Task: estimate the PW6B95-D3(BJ)//ωB97X-D3(BJ) result for the association complex formed by MoH₂Cl₃ and AlH₃ in the gas phase before they exchange ligands to yield MoH₃Cl₂ and AlH₂Cl (2S+1 = 2) (remark: not checked against measurements).
Answer: enthalpy relative to the separated reactants at 298 K -93.4 kJ/mol